r²SCAN on HSE06 geometries run on monoclinic zirconium(IV) oxide (P21/c), defect pair of an oxygen vacancy and aluminum substituting for zirconium, charge +2, spin 1/2, on the O site with 3 Zr at a mean 2.09 Å, about C1 symmetry, nucleus: O with 1 Al at 1.85 Å and 2 Zr at 2.09 to 2.20 Å, 2.38 Å from the atom with the most spin finished: ¹⁷O quadrupolar coupling constant CQ = -2.67 MHz, atomic spin population (Voronoi partitioning) = 0.140 electrons
r²SCAN on HSE06 geometries run on monoclinic HfO2 (P21/c), F on O's site next to Lu on Hf's site, charge -1, spin 1/2, on the O site with 3 Hf at a mean 2.08 Å, about C1 symmetry, nucleus: O with 4 Hf at 2.12 to 2.29 Å, 2.13 Å from the atom with the most spin finished: ¹⁷O quadrupolar coupling constant CQ = 0.33 MHz, atomic spin population (Voronoi partitioning) = 0.085 electrons
r²SCAN on HSE06 geometries run on theta-aluminum(III) oxide (C2/m), defect pair of an interstitial hydrogen atom and magnesium substituting for aluminum, charge -1, spin 1/2, on the Al site with 6 O at a mean 1.93 Å, about C1 symmetry, nucleus: O with 3 Al at 1.76 to 1.82 Å, 2.52 Å from the atom with the most spin (remark: this charge is never the stable one) finished: ¹⁷O quadrupolar coupling constant CQ = 3.38 MHz, atomic spin population (Voronoi partitioning) = 0.043 electrons
r²SCAN on HSE06 geometries run on β-Ga2O3 (C2/m), Li on Ga's site, charge +1, spin 3/2, on the Ga site with 4 O at a mean 1.84 Å, about Cs symmetry, nucleus: O with 1 Li at 1.93 Å and 2 Ga at 2.03 Å, with the most spin (remark: the ground state is unsure) finished: ¹⁷O quadrupolar coupling constant CQ = -13.7 MHz, atomic spin population (Voronoi partitioning) = 0.877 electrons